First-principles data

marcasite LiO2
functional: HSE06 hybrid DFT
formation energy: -0.9 eV/atom

Mg2SnF6 (space group P-31m)
functional: r2SCAN meta-GGA
bulk modulus: 75 GPa

Ti2Pb (space group P63/mmc), (0001) surface
functional: r2SCAN meta-GGA
surface energy: 1.3 J/m2

Ag3F8 (space group P21/c)
functional: r2SCAN meta-GGA
calculated band gap: 0.1 eV